First-principles data

[r²SCAN] Li3Ba4SiP2 (space group Pm): volume = 32.1 Å^3/atom
[r²SCAN] YCu4Al (space group Cmmm): volume = 15.1 Å^3/atom
[r²SCAN] Ce3Co2Ge2 (space group Immm): volume = 21.0 Å^3/atom
[r²SCAN] Li2Lu2Cu2P3 (space group P-3m1): volume = 15.8 Å^3/atom
[r²SCAN+rVV10] Pt2HfAl (space group P63/mmc): volume = 16.8 Å^3/atom
[r²SCAN] LiZn(CO3)(OH) (space group Pmn21): volume = 10.4 Å^3/atom
[r²SCAN] YCoGa2 (space group Cmcm): volume = 17.2 Å^3/atom
[r²SCAN] LaNi2AsN (space group Cmcm): volume = 14.6 Å^3/atom